First-principles data

Ag2Mg2Sb4Sr3 (space group P-3m1) (in the Sr3Mg2Ag2As4 lattice) was studied in BLYP (remark: doubtful: the gap is so narrow that the bands may be crossed or inverted), where its calculated Eg (direct) equals 1.044 eV.
C4H12F4O2Se2Sn2 (space group P-1) (uniaxial [100] strain of +2.4%) was studied in ωB97X, where its calculated Eg (direct) equals 9.632 eV.